Relaxed structures from a DFT study of these cases:
- a Ga vacancy with added H near the interface of Al2SiO5 on GaN(0001)
- a Ga vacancy near the interface of Al2SiO5 on GaN(0001)

They can include metastable forms and reference structures, such as a clean host or a free molecule. Learned potentials proposed many of the starting structures, and made any amorphous part.

A periodic cell (Al30Ga74H5N75O76Si15, charge +1, net moment 1 μB), relaxed in r2SCAN:
275
Lattice="11.4785 0 0 -0.4415 11.47 0 0.5053 -0.5656 23.5528" pbc="T T T"
N 3.593 0.926 0.022
N 7.244 8.611 0.036
N 1 10.139 0.034
N 0.474 1.667 0.056
N 2.701 3.966 0.08
N 8.08 5.557 0.072
N 10.289 7.85 0.056
N 9.388 10.877 0.071
Ga 8.464 0.728 0.49
Ga 5.389 1.496 0.487
Ga 7.577 3.736 0.536
Ga 3.641 7.538 0.522
Ga 5.854 9.839 0.546
Ga 10.692 3.007 0.638
Ga 4.512 4.518 0.569
Ga 1.42 5.297 0.615
Ga 9.885 6.008 0.595
Ga 6.703 6.832 0.61
Ga 0.59 8.336 0.646
Ga 2.823 10.558 0.577
Ga 2.249 2.193 0.678
Ga 8.945 9.085 0.708
Ga -0.324 11.383 0.71
N 8.478 0.691 2.477
N 5.402 1.447 2.473
N 7.606 3.741 2.506
N 4.515 4.5 2.55
N 3.621 7.565 2.531
N 5.854 9.888 2.517
N 2.762 10.623 2.547
N 2.298 2.192 2.607
N 10.697 2.982 2.589
N 1.431 5.296 2.571
N 9.836 6.042 2.559
N 6.731 6.814 2.578
N 0.567 8.337 2.584
N 8.957 9.104 2.629
N -0.338 11.381 2.631
Ga 5.843 3.228 3.141
Ga 4.952 6.292 3.137
Ga 6.722 0.192 3.158
Ga 3.651 0.928 3.186
Ga 0.535 1.703 3.24
Ga 8.918 2.469 3.163
Ga 2.75 3.998 3.172
Ga 11.148 4.769 3.203
Ga 8.059 5.524 3.155
Ga 1.885 7.063 3.213
Ga 10.28 7.819 3.219
Ga 7.165 8.606 3.178
Ga 4.088 9.349 3.154
Ga 1.011 10.118 3.226
Ga 9.358 10.902 3.214
N 6.727 0.189 5.129
N 8.931 2.467 5.127
N 5.846 3.232 5.107
N 2.742 3.992 5.138
N 8.061 5.52 5.12
N 4.956 6.294 5.13
N 7.165 8.61 5.136
N 4.082 9.36 5.126
N 3.639 0.936 5.154
N 0.545 1.698 5.192
N 11.151 4.761 5.156
N 1.871 7.061 5.166
N 10.274 7.831 5.174
N 0.998 10.122 5.182
N 9.373 10.895 5.166
Ga 4.516 4.51 5.713
Ga 6.725 6.808 5.696
Ga 3.65 7.572 5.74
Ga 11.582 -0.088 5.82
Ga 8.492 0.694 5.784
Ga 5.399 1.461 5.767
Ga 2.316 2.212 5.801
Ga 10.694 2.979 5.779
Ga 7.606 3.738 5.75
Ga 1.437 5.272 5.784
Ga 9.826 6.038 5.763
Ga 0.563 8.343 5.817
Ga 8.933 9.106 5.78
Ga 5.837 9.875 5.772
Ga 2.764 10.623 5.809
N 4.45 4.309 7.645
N 6.94 6.877 7.617
N 8.505 0.691 7.74
N 5.386 1.469 7.725
N 10.701 2.977 7.736
N 7.61 3.731 7.715
N 1.434 5.275 7.743
N 9.845 6.038 7.714
N 3.499 7.713 7.665
N 8.943 9.106 7.742
N 5.83 9.884 7.738
N 11.575 -0.096 7.792
N 2.305 2.203 7.781
N 0.571 8.36 7.78
N 2.753 10.623 7.785
Ga 6.73 0.209 8.346
Ga 8.085 5.501 8.323
Ga 3.646 0.932 8.416
Ga 0.52 1.694 8.398
Ga 8.948 2.47 8.377
Ga 5.862 3.239 8.389
Ga 2.712 4.004 8.423
Ga 11.153 4.752 8.365
Ga 1.859 7.037 8.421
Ga 10.272 7.825 8.362
Ga 7.163 8.635 8.38
Ga 9.36 10.879 8.428
Ga 4.094 9.367 8.455
Ga 0.995 10.141 8.476
H 4.812 6.231 9.464
N 8.072 5.547 10.237
N 6.713 0.23 10.267
N 8.948 2.494 10.338
N 5.815 3.27 10.323
N 11.168 4.757 10.315
N 1.893 7.053 10.342
N 10.3 7.814 10.297
N 7.137 8.577 10.306
N 3.64 0.917 10.386
N 0.5 1.693 10.36
N 2.736 4.007 10.379
N 4.073 9.302 10.394
N 9.309 10.859 10.407
N 4.918 6.259 10.481
N 0.979 10.173 10.489
Ga 2.281 2.198 10.898
Ga 7.603 3.794 10.872
Ga 9.834 6.043 10.866
Ga 6.737 6.787 10.894
Ga 5.844 9.894 10.919
Ga 8.441 0.716 10.974
Ga 5.405 1.46 10.951
Ga 10.698 3.006 10.991
Ga 1.425 5.301 10.995
Ga 0.568 8.329 10.954
Ga 8.913 9.024 11.014
Ga 11.486 -0.062 11.06
Ga 4.489 4.47 11.094
Ga 2.808 10.598 11.131
Ga 3.602 7.56 11.17
H 9.01 8.646 12.488
O 6.013 10.386 12.614
O 7.564 3.835 12.712
O 9.787 5.677 12.705
O 6.83 6.408 12.675
O 8.351 1.091 12.838
O 5.452 1.823 12.802
O 2.23 2.09 12.755
O 0.933 8.182 12.754
O 11.087 0.374 12.908
O 11.097 3.158 12.889
O 4.149 4.158 12.94
O 1.18 5.448 12.886
O 3.553 7.09 12.93
O 3.305 10.398 12.887
Al 7.111 2.261 13.421
Al 0.612 1.779 13.528
Al 11.125 4.83 13.512
Al 8.186 5.435 13.52
Al 3.861 2.226 13.622
Al 2.152 6.635 13.837
Al 9.504 0.181 13.896
O 8.136 10.092 14.015
Si 6.449 10.09 14.103
Si 0.54 8.817 14.188
Al 6.34 7.046 14.286
O 1.326 10.199 14.441
Si 2.87 10.772 14.384
Si 4.281 4.75 14.479
O 10.482 8.884 14.481
O 3.459 0.87 14.634
O 8.115 7.034 14.619
O 5.927 8.656 14.605
O 5.567 5.591 14.85
O 8.777 4.473 14.874
Al 8.826 8.632 14.863
O 7.106 2.411 15.088
O 2.955 5.504 15.127
O 1.147 7.539 15.089
O 6.475 -0.273 15.168
O 0.792 1.742 15.199
O 4.086 3.236 15.154
O 11.199 5.246 15.283
O 9.73 0.761 15.47
O 3.551 10.265 15.848
Si 9.765 4.756 16.045
O 8.61 9.233 16.43
Al 0.09 6.759 16.451
Al 1.064 0.835 16.582
Si 6.673 2.446 16.585
Al 5.611 -0.368 16.659
Al 3.629 2.412 16.785
O 5.307 1.529 16.852
O 10.107 3.374 16.875
O 0.755 10.587 16.877
Al 9.495 1.371 17.02
O 1.776 3.518 17
Al 2.778 5.054 17
O 9.69 6.12 16.961
O 6.613 3.904 17.222
O 2.691 0.984 17.305
O 1.458 6.193 17.433
O 11.147 8.161 17.404
Al 2.653 10.641 17.395
O 7.777 1.612 17.528
Al 11.715 3.248 17.729
O 3.888 6.62 17.7
O 6.704 6.798 17.73
O 4.016 3.9 17.766
Si 8.137 9.709 17.843
O 6.525 10.139 17.762
O 11.309 1.397 17.892
Si 0.383 9.434 17.975
O 9.364 -0.273 18.235
Al 8.424 6.746 18.234
O 2.018 9.067 18.197
O 4.205 10.815 18.219
Si 5.318 6.912 18.527
Al 2.41 7.342 18.455
Al 5.575 4.096 18.602
O 8.433 8.454 18.838
O 11.316 4.113 19.186
Al 5.437 10.076 19.223
O 11.238 10.2 19.216
Al 10.746 0.154 19.26
O 8.815 5.314 19.273
O 4.959 8.314 19.288
Al 7.542 1.728 19.385
O 9.165 2.545 19.447
O 6.206 2.823 19.639
O 5.389 5.597 19.555
Si 9.749 4.095 19.669
O 7.092 0.081 19.959
O 2.071 6.969 20.057
O 10.682 0.903 20.909
O 5.355 10.03 21.087
O 1.75 -0.368 21.295
O 7.665 1.968 21.345
O 1.419 2.567 21.297
O 10.108 3.819 21.298
O 2.333 4.725 21.3
O 9.394 7.3 21.292
O 6.361 7.498 21.342
O 8.05 9.864 21.341
O 4.614 2.607 21.413
O 0.238 8.65 21.446
O 2.936 9.05 21.358
Al 9.436 2.142 21.538
Si 6.244 2.932 21.508
Al 0.461 4.231 21.546
O 6.702 4.476 21.501
Al 5.677 5.875 21.498
O 0.287 6.023 21.466
Si 2.425 6.352 21.494
O 4.058 6.679 21.507
Al 4.614 8.437 21.514
Si 6.761 10.809 21.474
Al 7.938 8.143 21.68
Al 0.834 0.992 21.752
Al 3.053 3.203 21.783
Si 10.88 7.317 21.849
Si 1.525 9.595 21.807
H 4.049 0.363 22.554
H 8.547 5.004 22.604
H 9.898 10.236 22.605
N 7.185 -0.339 23.251
N 9.471 1.935 23.432
N 6.319 2.693 23.417
N 2.319 6.523 23.368
N 11.697 4.169 23.501
N 5.481 5.718 23.531
N 4.635 8.74 23.489

A periodic cell (Al30Ga74H5N75O76Si15, charge +2), relaxed in r2SCAN:
275
Lattice="11.4785 0 0 -0.4415 11.47 0 0.5053 -0.5656 23.5528" pbc="T T T"
N 3.589 0.919 0.033
N 7.243 8.618 0.033
N 0.997 10.135 0.039
N 0.469 1.664 0.06
N 2.695 3.958 0.076
N 8.079 5.549 0.067
N 10.284 7.846 0.053
N 9.385 10.877 0.077
Ga 8.456 0.722 0.494
Ga 5.384 1.491 0.492
Ga 7.569 3.731 0.536
Ga 3.635 7.535 0.504
Ga 5.849 9.837 0.546
Ga 10.684 3.003 0.634
Ga 4.506 4.509 0.553
Ga 1.41 5.289 0.599
Ga 9.883 6.002 0.582
Ga 6.711 6.834 0.586
Ga 0.583 8.332 0.639
Ga 2.82 10.549 0.579
Ga 2.243 2.186 0.674
Ga 8.944 9.084 0.704
Ga -0.328 11.379 0.71
N 8.467 0.684 2.488
N 5.394 1.445 2.49
N 7.594 3.738 2.515
N 4.506 4.492 2.542
N 3.611 7.559 2.522
N 5.843 9.882 2.53
N 2.292 2.182 2.611
N 10.686 2.973 2.592
N 1.419 5.285 2.563
N 9.835 6.038 2.553
N 6.749 6.819 2.552
N 0.562 8.333 2.583
N 8.958 9.104 2.629
N 2.761 10.611 2.562
N -0.341 11.376 2.637
Ga 5.831 3.229 3.141
Ga 2.737 3.989 3.148
Ga 8.06 5.523 3.143
Ga 4.97 6.293 3.07
Ga 6.712 0.186 3.165
Ga 3.643 0.918 3.189
Ga 0.526 1.698 3.237
Ga 8.906 2.464 3.162
Ga 11.137 4.76 3.192
Ga 1.873 7.05 3.188
Ga 10.275 7.814 3.211
Ga 7.168 8.605 3.169
Ga 4.081 9.331 3.155
Ga 1.005 10.112 3.224
Ga 9.354 10.9 3.213
N 5.005 6.303 5.038
N 6.703 0.187 5.148
N 8.907 2.465 5.134
N 5.811 3.253 5.141
N 2.728 3.984 5.133
N 8.067 5.521 5.112
N 7.175 8.618 5.133
N 3.629 0.915 5.17
N 0.538 1.695 5.2
N 11.135 4.747 5.152
N 1.858 7.036 5.157
N 10.276 7.828 5.176
N 4.07 9.309 5.169
N 0.994 10.114 5.19
N 9.37 10.9 5.171
Ga 4.483 4.567 5.622
Ga 7.592 3.751 5.745
Ga 6.754 6.818 5.677
Ga 3.651 7.49 5.651
Ga 11.579 -0.092 5.822
Ga 8.477 0.689 5.785
Ga 5.381 1.47 5.774
Ga 2.311 2.202 5.79
Ga 10.674 2.968 5.774
Ga 1.409 5.251 5.766
Ga 9.825 6.035 5.757
Ga 0.564 8.333 5.801
Ga 8.94 9.111 5.778
Ga 5.834 9.86 5.77
Ga 2.761 10.596 5.814
N 4.388 4.887 7.638
N 6.885 6.868 7.629
N 8.481 0.685 7.745
N 5.355 1.544 7.74
N 10.673 2.963 7.738
N 7.567 3.768 7.714
N 1.401 5.245 7.739
N 9.851 6.04 7.714
N 3.753 7.145 7.656
N 8.964 9.115 7.747
N 5.818 9.857 7.744
N 11.588 -0.102 7.801
N 2.323 2.206 7.785
N 0.612 8.34 7.777
N 2.785 10.547 7.802
H 5.994 6.602 8.034
Ga 6.698 0.227 8.347
Ga 8.095 5.537 8.32
N 4.261 6.069 8.252
Ga 3.646 0.901 8.427
Ga 0.506 1.69 8.405
Ga 8.908 2.47 8.379
Ga 5.821 3.32 8.403
Ga 11.108 4.734 8.373
Ga 10.279 7.826 8.364
Ga 7.201 8.626 8.374
Ga 9.358 10.882 8.437
Ga 2.623 3.976 8.471
Ga 1.768 6.981 8.456
Ga 4.12 9.297 8.476
Ga 1.002 10.129 8.491
N 8.014 5.569 10.24
N 6.681 0.24 10.266
N 8.922 2.493 10.336
N 5.763 3.349 10.316
N 11.144 4.756 10.32
N 10.31 7.808 10.298
N 7.091 8.519 10.302
N 3.631 0.891 10.391
N 0.502 1.699 10.364
N 2.768 4.038 10.391
N 1.926 7.029 10.351
N 4.077 9.211 10.394
N 9.289 10.842 10.417
N 0.977 10.16 10.495
Ga 5.381 1.5 10.945
Ga 2.294 2.204 10.913
Ga 7.584 3.807 10.87
Ga 9.796 6.05 10.877
Ga 6.579 6.725 10.943
Ga 5.846 9.881 10.916
Ga 8.42 0.708 10.981
Ga 10.679 3 11.001
Ga 1.404 5.282 11.023
Ga 0.575 8.32 10.976
Ga 8.884 8.989 11.02
Ga 11.475 -0.067 11.07
Ga 4.53 4.679 11.134
Ga 2.806 10.56 11.143
Ga 3.655 7.469 11.21
H 8.973 8.6 12.49
O 6.027 10.369 12.607
O 7.56 3.845 12.708
O 9.783 5.685 12.707
O 6.849 6.434 12.72
O 8.349 1.092 12.838
O 5.456 1.842 12.786
O 2.228 2.115 12.756
O 0.945 8.16 12.761
O 11.088 0.378 12.907
O 11.085 3.155 12.889
O 1.167 5.436 12.9
O 3.324 10.332 12.877
O 4.149 4.176 12.959
O 3.55 7.069 12.969
Al 7.113 2.269 13.422
Al 0.613 1.784 13.533
Al 11.102 4.821 13.534
Al 8.193 5.438 13.538
Al 3.865 2.242 13.621
Al 9.505 0.184 13.903
Al 2.138 6.611 13.871
O 8.144 10.091 14.013
Si 6.457 10.088 14.104
Si 0.544 8.813 14.19
Al 6.354 7.044 14.347
O 1.333 10.196 14.423
Si 2.884 10.752 14.368
Si 4.279 4.749 14.506
O 10.482 8.889 14.455
O 3.479 0.85 14.58
O 5.938 8.66 14.621
O 8.131 7.025 14.66
O 8.826 4.456 14.857
O 5.563 5.59 14.884
Al 8.836 8.634 14.873
O 7.101 2.43 15.084
O 1.142 7.54 15.1
O 6.477 -0.263 15.155
O 0.807 1.751 15.199
O 4.079 3.228 15.164
O 2.947 5.497 15.151
O 11.215 5.247 15.298
O 9.739 0.775 15.471
O 3.557 10.259 15.836
Si 9.781 4.752 16.06
O 8.627 9.254 16.431
Al 0.088 6.76 16.469
Al 1.068 0.844 16.585
Si 6.678 2.45 16.586
Al 5.619 -0.366 16.654
Al 3.639 2.419 16.807
O 5.312 1.532 16.852
O 10.117 3.379 16.902
O 0.756 10.592 16.867
Al 9.5 1.365 17.03
O 1.778 3.517 17.037
Al 2.775 5.056 17.028
O 9.691 6.118 16.968
O 6.626 3.907 17.226
O 2.702 0.982 17.289
O 11.141 8.17 17.401
Al 2.657 10.639 17.383
O 7.78 1.611 17.523
O 1.454 6.196 17.451
O 3.885 6.623 17.71
O 6.701 6.803 17.723
Al 0.24 3.247 17.767
O 4.028 3.907 17.775
Si 8.139 9.715 17.845
O 6.526 10.14 17.755
O 11.315 1.396 17.902
Si 0.383 9.441 17.969
O 9.363 -0.267 18.242
Al 8.42 6.746 18.238
O 2.018 9.071 18.19
O 4.207 10.814 18.208
Si 5.318 6.918 18.53
Al 2.41 7.351 18.463
Al 5.589 4.102 18.606
O 8.428 8.456 18.837
O 11.315 4.105 19.232
Al 5.437 10.083 19.221
O 11.243 10.203 19.215
Al 10.747 0.152 19.269
O 8.807 5.312 19.275
O 4.96 8.319 19.294
Al 7.539 1.719 19.38
O 9.158 2.54 19.452
O 6.207 2.82 19.64
O 5.399 5.603 19.558
Si 9.733 4.092 19.685
O 7.082 0.075 19.951
O 2.067 6.976 20.063
O 10.676 0.9 20.918
O 5.35 10.034 21.09
O 1.749 -0.369 21.302
O 7.656 1.948 21.348
O 1.414 2.561 21.291
O 10.081 3.815 21.314
O 2.33 4.721 21.294
O 9.388 7.305 21.289
O 6.36 7.498 21.345
O 8.047 9.875 21.343
O 4.609 2.596 21.414
O 0.235 8.649 21.45
O 2.935 9.049 21.364
Al 9.426 2.132 21.544
Si 6.238 2.922 21.503
Al 0.449 4.225 21.517
O 6.695 4.466 21.506
Al 5.678 5.873 21.492
O 0.276 6.019 21.462
Si 2.424 6.348 21.492
O 4.057 6.676 21.51
Al 4.613 8.437 21.507
Si 6.755 10.815 21.475
Al 7.936 8.153 21.674
Al 0.83 0.989 21.754
Al 3.047 3.196 21.775
Si 10.875 7.315 21.843
Si 1.523 9.593 21.808
H 4.049 0.352 22.564
H 8.553 4.983 22.598
H 9.893 10.24 22.61
N 7.178 -0.343 23.26
N 9.461 1.928 23.44
N 6.314 2.684 23.42
N 2.312 6.517 23.366
N 11.69 4.161 23.49
N 5.48 5.714 23.535
N 4.632 8.737 23.491

A periodic cell (Al30Ga74H5N75O76Si15, charge +2), relaxed in r2SCAN:
275
Lattice="11.4785 0 0 -0.4415 11.47 0 0.5053 -0.5656 23.5528" pbc="T T T"
N 3.617 0.923 0.042
N 8.1 5.543 0.05
N 1.04 10.137 0.034
N 0.498 1.666 0.057
N 2.721 3.958 0.102
N 10.329 7.841 0.05
N 9.423 10.87 0.063
N 4.982 6.272 0.338
Ga 8.506 0.731 0.483
Ga 5.419 1.471 0.498
Ga 7.595 3.72 0.534
Ga 10.717 3.003 0.649
Ga 1.453 5.297 0.65
Ga 9.908 6.003 0.611
Ga 6.779 6.84 0.63
Ga 3.622 7.58 0.564
Ga 5.92 9.843 0.558
Ga 2.844 10.577 0.617
Ga 2.266 2.182 0.703
Ga 4.501 4.452 0.665
Ga 0.617 8.34 0.667
Ga 8.974 9.082 0.695
Ga -0.295 11.38 0.712
N 8.505 0.689 2.468
N 5.427 1.436 2.48
N 7.625 3.738 2.506
N 5.888 9.881 2.516
N 2.317 2.187 2.626
N 10.719 2.98 2.594
N 4.527 4.483 2.62
N 1.455 5.295 2.596
N 9.854 6.039 2.563
N 6.766 6.814 2.593
N 3.643 7.575 2.561
N 0.592 8.334 2.596
N 8.981 9.099 2.615
N 2.788 10.618 2.567
N -0.312 11.374 2.631
Ga 6.754 0.188 3.167
Ga 3.675 0.926 3.209
Ga 8.94 2.466 3.17
Ga 5.874 3.209 3.173
Ga 2.754 3.985 3.225
Ga 11.165 4.765 3.22
Ga 8.082 5.511 3.179
Ga 4.98 6.292 3.174
Ga 1.903 7.06 3.247
Ga 10.299 7.817 3.231
Ga 7.197 8.608 3.202
Ga 4.123 9.358 3.187
Ga 1.033 10.115 3.249
Ga 9.382 10.898 3.216
Ga 0.551 1.695 3.255
N 6.745 0.188 5.128
N 8.945 2.465 5.126
N 5.856 3.229 5.128
N 8.072 5.518 5.129
N 4.975 6.299 5.134
N 7.185 8.609 5.141
N 4.104 9.356 5.142
N 3.654 0.93 5.165
N 0.558 1.694 5.199
N 2.758 3.988 5.174
N 11.163 4.761 5.165
N 1.896 7.06 5.187
N 10.293 7.828 5.178
N 1.015 10.118 5.194
N 9.389 10.891 5.163
Ga 11.595 -0.093 5.833
Ga 8.507 0.691 5.792
Ga 5.414 1.452 5.785
Ga 2.329 2.202 5.822
Ga 10.706 2.975 5.791
Ga 7.62 3.734 5.769
Ga 4.534 4.515 5.751
Ga 1.447 5.274 5.81
Ga 9.833 6.039 5.781
Ga 6.737 6.814 5.765
Ga 3.679 7.571 5.814
Ga 0.582 8.341 5.839
Ga 8.95 9.103 5.796
Ga 5.858 9.875 5.791
Ga 2.781 10.615 5.832
N 8.512 0.69 7.741
N 5.397 1.467 7.731
N 10.709 2.972 7.74
N 7.614 3.728 7.718
N 4.498 4.466 7.703
N 9.847 6.032 7.722
N 6.882 6.857 7.65
N 3.567 7.66 7.71
N 8.966 9.106 7.747
N 5.846 9.88 7.743
N 11.589 -0.101 7.796
N 2.319 2.204 7.786
N 1.44 5.276 7.755
N 0.584 8.351 7.794
N 2.766 10.619 7.795
H 4.733 5.406 8.036
Ga 8.047 5.521 8.317
Ga 6.734 0.202 8.356
Ga 3.66 0.926 8.423
Ga 0.536 1.691 8.402
Ga 8.949 2.471 8.382
Ga 5.849 3.242 8.378
Ga 2.745 4.002 8.413
Ga 11.16 4.748 8.373
Ga 1.923 7.038 8.432
Ga 10.279 7.814 8.376
Ga 7.162 8.587 8.367
Ga 9.365 10.878 8.43
Ga 4.107 9.317 8.457
Ga 1.01 10.133 8.489
N 8.07 5.541 10.234
N 6.715 0.226 10.278
N 8.943 2.494 10.34
N 5.808 3.259 10.31
N 11.165 4.752 10.315
N 10.301 7.807 10.31
N 7.152 8.584 10.305
N 3.638 0.918 10.384
N 0.497 1.686 10.36
N 2.728 3.997 10.364
N 1.888 7.058 10.354
N 4.073 9.311 10.401
N 9.308 10.863 10.397
N 0.978 10.166 10.498
N 4.914 6.262 10.597
Ga 6.711 6.787 10.837
Ga 5.402 1.46 10.949
Ga 2.277 2.196 10.894
Ga 7.587 3.792 10.858
Ga 9.824 6.034 10.864
Ga 5.846 9.89 10.923
Ga 8.442 0.717 10.972
Ga 10.694 3 10.981
Ga 1.428 5.298 10.975
Ga 0.567 8.326 10.974
Ga 8.912 9.031 11.009
Ga 11.48 -0.07 11.056
Ga 4.484 4.484 11.058
Ga 2.81 10.602 11.124
Ga 3.621 7.555 11.159
H 9.077 8.729 12.498
O 5.971 10.356 12.637
O 7.528 3.834 12.704
O 9.771 5.659 12.704
O 6.855 6.458 12.656
O 8.336 1.079 12.84
O 5.44 1.809 12.807
O 2.214 2.055 12.752
O 0.88 8.179 12.795
O 11.056 0.353 12.901
O 11.089 3.144 12.881
O 4.105 4.13 12.908
O 1.163 5.46 12.861
O 3.27 10.478 12.895
O 3.512 7.164 12.954
Al 7.097 2.255 13.417
Al 0.589 1.753 13.509
Al 11.126 4.818 13.483
Al 8.165 5.424 13.497
Al 3.846 2.231 13.601
Al 2.089 6.677 13.812
Al 9.479 0.16 13.898
O 8.092 10.075 14.042
Si 6.404 10.07 14.127
Si 0.494 8.838 14.225
Al 6.303 7.044 14.266
Si 4.226 4.753 14.427
O 1.286 10.227 14.446
Si 2.826 10.812 14.389
O 8.088 7.031 14.6
O 5.888 8.639 14.644
O 10.442 8.92 14.556
O 3.44 0.911 14.687
O 5.511 5.596 14.802
O 8.685 4.471 14.876
Al 8.781 8.632 14.893
O 7.115 2.332 15.095
O 4.066 3.25 15.131
O 2.884 5.488 15.061
O 1.095 7.55 15.121
O 6.441 -0.307 15.213
O 0.73 1.669 15.18
O 11.16 5.215 15.256
O 9.691 0.691 15.496
O 3.496 10.267 15.843
Si 9.724 4.722 16.005
Al 11.519 6.733 16.463
O 8.5 9.147 16.486
Al 0.963 0.75 16.559
Si 6.633 2.408 16.573
Al 5.52 -0.344 16.661
Al 3.514 2.355 16.687
O 10.051 3.326 16.813
O 5.248 1.513 16.852
O 1.717 3.466 16.861
Al 2.699 5.001 16.892
O 9.668 6.087 16.93
O 0.669 10.508 16.884
Al 9.435 1.344 17.024
O 6.524 3.882 17.167
O 2.597 0.929 17.283
O 1.425 6.15 17.419
Al 2.564 10.602 17.377
O 3.855 6.573 17.478
O 6.73 6.81 17.537
O 11.08 8.093 17.489
O 7.734 1.646 17.586
Al 11.672 3.21 17.63
O 3.893 3.837 17.732
O 11.26 1.372 17.877
Si 8.097 9.695 17.9
O 6.499 10.187 17.884
Si 0.327 9.38 18.019
O 9.352 -0.309 18.231
Al 8.425 6.753 18.166
Si 5.297 6.886 18.223
O 1.973 9.016 18.193
O 4.121 10.776 18.209
Al 2.431 7.296 18.387
Al 5.451 4.014 18.503
O 8.369 8.418 18.892
O 11.318 4.178 19.03
O 4.878 8.19 19.093
Al 5.283 9.889 19.137
Al 10.716 0.148 19.268
O 8.791 5.341 19.271
O 5.369 5.606 19.313
O 11.211 10.186 19.252
Al 7.562 1.913 19.448
O 9.219 2.604 19.433
Si 9.806 4.156 19.619
O 6.152 2.938 19.686
O 2.235 6.931 20.019
O 7.394 0.342 20.216
O 10.693 0.938 20.905
O 5.474 10.006 20.939
Al 5.609 6.018 21.014
O 10.224 3.888 21.245
O 1.765 -0.357 21.297
O 1.441 2.579 21.317
O 2.433 4.707 21.323
O 9.481 7.24 21.282
O 6.395 7.534 21.257
O 3.005 9.111 21.341
O 7.724 2.446 21.383
O 0.321 8.633 21.43
O 8.137 9.817 21.352
Al 9.476 2.228 21.52
O 4.601 2.415 21.459
O 0.459 6.054 21.481
Si 2.433 6.338 21.498
Si 6.872 10.791 21.454
Si 6.155 2.986 21.585
Al 0.538 4.23 21.599
O 4.106 6.711 21.588
Al 8.013 8.103 21.62
Al 4.644 8.502 21.625
Al 0.841 0.999 21.75
O 6.214 4.607 21.705
Al 3.094 3.159 21.807
Si 1.575 9.616 21.809
Si 10.96 7.313 21.853
H 4.073 0.382 22.574
H 8.606 5.015 22.582
H 9.925 10.235 22.595
N 7.224 -0.355 23.234
N 9.501 1.943 23.417
N 2.355 6.528 23.391
N 6.311 2.69 23.466
N 11.73 4.176 23.52
N 7.783 8.023 23.545
N 4.679 8.765 23.519
